First-principles data

[DFT (r2SCAN)] Ca2PdAuAl4 (#38), (010) slab, terminated by Ca2PdAuAl4 over Ca2PdAuAl4: surface energy = 1.28 J m⁻²
[DFT (r2SCAN)] SrIrGe3 (#107), (100) slab, terminated by SrIrGe3 over SrIrGe3: surface energy = 0.94 J m⁻²
[r2SCAN+U] melilite-type Sr2MnGe2O7, (100) slab, terminated by O over Sr: surface energy = 1.11 J m⁻²
[DFT (r2SCAN)] TaW7 (#123), (101) slab, terminated by half a layer of TaW over 2 W: surface energy = 3.93 J m⁻²